Calculated properties

We ran r2SCAN meta-GGA on orthorhombic NbCrP in Pnma (remark: doubtful: the cell's symmetry or starting geometry may have kept it from a lower structure) and found that its DOS within ~0.4 eV of E_F is 0.473 states/eV per atom, its electron spin polarization in an energy window around E_F is 8.89 % and its highest spin moment of any atom is 1.988 μB.
When Cu(Pt) in cubic Pt in Fm-3m (1 out of 27) is calculated with GGA-PBEsol, the DOS within ~0.4 eV of E_F is 1.462 states/eV per atom.
When TaWAl10 in P312 is calculated with r2SCAN meta-GGA (remark: doubtful), the DOS within ~0.4 eV of E_F is 0.259 states/eV per atom.
When a neutral H vacancy in Cu2H in C2/m (36-atom cell) is calculated with r²SCAN+D3(BJ)-ATM, the DOS within ~0.4 eV of E_F is 0.176 states/eV per atom.
When neutral V(Sr) in trigonal SrGa2H2 in P-3m1 (supercell of 40 atoms) is calculated with r2SCAN meta-GGA, the DOS within ~0.4 eV of E_F is 0.131 states/eV per atom.
We ran r2SCAN meta-GGA on Ge(Si) (site 1 of 8) in orthorhombic Ti2NbVSi8 in Pmm2 (12.5% Ge doping) and found that its DOS within ~0.4 eV of E_F is 0.404 states/eV per atom.
When neutral V(Ta) (site 1 of 2) in orthorhombic ZrTa2C3 in Pmmn (supercell of 24 atoms) is calculated with GGA-PBE, the DOS within ~0.4 eV of E_F is 0.261 states/eV per atom.
When cubic CaPb3 in Pm-3m is calculated with GGA-PBE (remark: doubtful), the DOS within ~0.4 eV of E_F is 0.462 states/eV per atom.
When P(C) in trigonal Si3CGe2 in P3m1 (ε_biaxial = +2.25%, strain plane (0001) in the ordered-cell basis, doping level 1/4) is calculated with GGA-PBEsol, the DOS within ~0.4 eV of E_F is 0.142 states/eV per atom.
When tetragonal NbMoRu2 in P4/mmm is calculated with GGA-PBEsol, the DOS within ~0.4 eV of E_F is 1.069 states/eV per atom.
When neutral N(i) in rhombohedral Co3In2S2 in R-3m (supercell of 28 atoms) is calculated with r2SCAN meta-GGA, the DOS within ~0.4 eV of E_F is 0.448 states/eV per atom.
When tetragonal HfZrCu2Si4 in P4mm is calculated with GGA-PBE (remark: doubtful), the DOS within ~0.4 eV of E_F is 0.349 states/eV per atom.